{"formula": "Na3Cu2FeO6", "sg": "C2/m", "xc": "r2SCAN+U", "magnetic moment [μB/atom]": 0.00}
{"formula": "CrTiO4", "sg": "Cmmm", "xc": "r²SCAN", "magnetic moment [μB/atom]": 0.33}
{"formula": "Tl₄SeI₂", "sg": "Pbam", "xc": "r2SCAN+rVV10", "magnetic moment [μB/atom]": 0.00}
{"formula": "Ag₂HgGeSe₄", "sg": "P1", "xc": "r2SCAN+rVV10", "magnetic moment [μB/atom]": 0.00}
{"formula": "Sc₃Pd₄Sn", "sg": "Im3̄m", "xc": "r²SCAN", "magnetic moment [μB/atom]": 0.00}
{"formula": "Co₄Pt", "sg": "I4/m", "xc": "r²SCAN", "magnetic moment [μB/atom]": 1.61}
{"formula": "CaAg4Ga2", "sg": "I4/mmm", "xc": "r²SCAN", "magnetic moment [μB/atom]": 0.00}
{"formula": "Na2Mg(SO4)2·4H2O", "sg": "P21/c", "xc": "r2SCAN+rVV10", "magnetic moment [μB/atom]": 0.00}
{"formula": "PbCl2-type barium difluoride", "xc": "r²SCAN", "magnetic moment [μB/atom]": 0.00}
{"formula": "orthorhombic perovskite samarium ferrite", "xc": "r2SCAN+rVV10", "remark": "4f moments left out", "magnetic moment [μB/atom]": 0.00, "experiment": "saturation moment per atom 0.0082 μB (orthoferrite, in a saturating field, weak ferromagnetic moment of canted antiferromagnet)"}
{"formula": "Fe38O39", "sg": "P-1", "xc": "r2SCAN+U", "magnetic moment [μB/atom]": 0.00}
{"formula": "RbK₂(CO₃)F", "sg": "C2", "xc": "r²SCAN", "magnetic moment [μB/atom]": 0.00}
{"formula": "Ti₃Al₅", "sg": "Pmmm", "xc": "r²SCAN", "magnetic moment [μB/atom]": 0.00}
{"formula": "Fe₃Ge₂Si", "sg": "P6/mmm", "xc": "r²SCAN", "magnetic moment [μB/atom]": 0.00}
{"formula": "YZnPO", "sg": "R3̄m", "xc": "r²SCAN", "magnetic moment [μB/atom]": 0.00}
{"formula": "CuMgP₂O₇", "sg": "P1̄", "xc": "r2SCAN+U", "magnetic moment [μB/atom]": 0.00}